| compound | symmetry | case | method | remark | result |
|---|---|---|---|---|---|
| Cl$_4$CuLi$_3$ | R3m | (11-20) face, 9.5-Å-thick slab | PBEsol | - | ionization potential (IP) 5.10 eV |
| Co$_3$Rh$_2$ | R-3m | (10-11) face, 6.7-Å-thick slab | PBEsol | - | net magnetic moment μ 1.27 μB/atom |
| Ce2Si7 | Cmmm | In substituting for Si (4-fold site), 1 in 28 | r2SCAN | - | substitution energy E$_{sub}$ 0.90 eV |
| Mg2RuIn | P63/mmc | - | r2SCAN | - | DOS within ~0.2 eV of E$_F$ 0.518 states/eV per atom |
| CdNa$_2$STe | P3m1 | Zn at the Cd position, 1/9 substitution | r2SCAN+D4 | - | substitution energy E$_{sub}$ 0.03 eV |
| Cd$_2$GaLiS$_4$ | I-42m | neutral missing Cd atom, 32-atom supercell, elemental reference states | LDA | doubtful: it includes the strain energy of another functional's geometry | formation energy E$_f$ 4.45 eV |
| Cs2KRbCa4Bi4 | I4mm | - | PBEsol | - | effective mass of electrons 0.16 mₑ |
| Ag$_4$AlZn$_5$ | P4/mmm | (110) face, 7.9-Å-thick slab | r2SCAN | - | work function φ 4.34 eV |